First-principles data

Q: What does r²SCAN give for BaNiH3 (Pm-3m, #221)?
A: The maximum local magnetic moment is 0.14 μB, the μ_0M_s is 0.04 T, the absolute value of the spin polarization at EF is 8 % and the lowest energy among non-FM spin configurations, referenced to FM is 31 meV per magnetic atom.

Task: estimate the r²SCAN result for NbVBC (Cmcm, #63).
Answer: maximum local magnetic moment 0.26 μB, μ_0M_s 0.10 T, absolute value of the spin polarization at EF 2 % and lowest energy among non-FM spin configurations, referenced to FM 3 meV per magnetic atom

Q: What does r²SCAN give for Mn2CoSb2 (Ibam, #72)?
A: The maximum local magnetic moment is 3.91 μB, the μ_0M_s is 1.07 T, the absolute value of the spin polarization at EF is 16 % and the lowest energy among non-FM spin configurations, referenced to FM is 28 meV per magnetic atom.

Task: estimate the r²SCAN result for Ba3ZrRuO7 (I4mm, #107) (remark: the magnetic order is undecided).
Answer: maximum local magnetic moment 1.22 μB, μ_0M_s 0.14 T, absolute value of the spin polarization at EF 89 % and lowest energy among non-FM spin configurations, referenced to FM 0.0 meV per magnetic atom

Q: What does r2SCAN+U+rVV10 give for Na2AgFeCl6 (P2_1/c, #14)?
A: The maximum local magnetic moment is 4.03 μB, the μ_0M_s is 0.00 T and the lowest energy among non-FM spin configurations, referenced to FM is -15 meV per magnetic atom.

Task: estimate the r2SCAN+rVV10 result for CsWCl5 (C2/m, #12).
Answer: maximum local magnetic moment 1.11 μB, μ_0M_s 0.00 T and lowest energy among non-FM spin configurations, referenced to FM -64 meV per magnetic atom

Q: What does r2SCAN+U give for Cs2CoO3 (Cmcm, #63)?
A: The maximum local magnetic moment is 2.15 μB, the μ_0M_s is 0.00 T and the lowest energy among non-FM spin configurations, referenced to FM is -29 meV per magnetic atom.

Task: estimate the GGA-PBE result for CrSeCl (F-43m, #216).
Answer: maximum local magnetic moment 2.87 μB, μ_0M_s 0.00 T and lowest energy among non-FM spin configurations, referenced to FM -10 meV per magnetic atom